LaCuO3 in R-3c, Pb substituting for Cu, 1 in 8 / GGA-PBEsol / mean density of states in a window of roughly ±0.4 eV centred on EF: 0.279 states/eV per atom
(10-10)-oriented hexagonal La3Pt2RhSn3 surface in P-62m, 19.7 Å thin film / r²SCAN+SOC (remark: doubtful: it includes the strain energy of another functional's geometry) / surface energy: 1.17 J/m²
monoclinic S4TeZr in P2/m / r²SCAN+rVV10 / formation energy from the elements: -0.93 eV/atom
orthorhombic KNaO in Cmmm / PBE0 (remark: doubtful: it includes the strain energy of another functional's geometry) / alloy formation enthalpy from the P42/mnm parent compounds K2O and Na2O: 15.97 meV per atom
(11-20)-oriented trigonal As2LaPd2Sr surface in P-3m1, 8.6 Å thin film / SevenNet-0 (machine-learned potential) / surface energy: 0.85 J/m²
(110)-oriented tetragonal Ni5Sc4Zr surface in P4/mmm, 6.6 Å thin film / GGA-PBEsol / mean density of states in a window of roughly ±0.2 eV centred on EF: 0.716 states/eV per atom
orthorhombic Au3CuGa4Sr2 in C222, neutral N interstitial defect, 30-atom supercell / r²SCAN / maximum atomic displacement in the host lattice: 0.396 Å
(100)-oriented tetragonal La2Ni2Sn surface in P4/mbm, 3.7 Å thin film / HSE / electron work function: 2.33 eV
hexagonal zirconium diselenide (ZrSe2) in P-6m2, free-standing 2D crystal, layer count 1 / LDA (remark: doubtful: it includes the strain energy of another functional's geometry) / formation energy from the elements: -1.14 eV/atom
hexagonal AsN2PV4 in P-6m2 / PET-OMat-S (machine-learned potential) / minimum optical phonon frequency ω_min at the Γ point (imaginary modes negative): 117.0 cm-1
molybdenum phosphide (MoP), (110) slab, around 8 Å in thickness / GGA-PBEsol / mean density of states in a window of roughly ±0.2 eV centred on EF: 0.813 states/eV per atom
trigonal Al6As3PSb2 in P3m1, neutral missing Sb atom (site 1 of 2), 48-atom supercell / GGA-PBEsol (remark: doubtful: the moment doesn't fit the electron count, so bands are partly filled on this k-mesh) / net spin magnetic moment per cell: 0.778 Bohr magnetons / largest local magnetic moment (spin contribution): 0.086 Bohr magnetons